Crystal  Symmetry  System  Method  Result
HfW3N2  P4mm, No. 99  Bi_W (site 3 of 3), 4.17% Bi  HSE  electronic DOS in a window of about ±0.4 eV centered on the Fermi energy 0.212 states/eV per atom
ScAg3Zn2  P63/mmc, No. 194  (10-10) facet, 3.9 Å film  r²SCAN  mean nearest-neighbour distance 2.670 angstrom; geometric slab thickness excluding atomic radii 3.008 angstrom; minimum atomic pair distance r_min 2.575 angstrom